Simulation summary

Si(100)-(2×1):Cl with Cl–Si–Si–Cl dimers, In atom (in C2H6In; bonded to 2 C, and to Cl of the surface) of reacted InMe3 (split into C2H6ClIn (with Cl from the slab, with no bond to the surface) and CH3 (on Si)), surface concentration Γ = 0.85 nm⁻² by r²SCAN+rVV10 (remark: other products may be lower) -> bond length In-C 2.14 Å, bond length In-Cl (to the surface) 2.40 Å, height above the adsorbate-free surface's top heavy atom 2.9 Å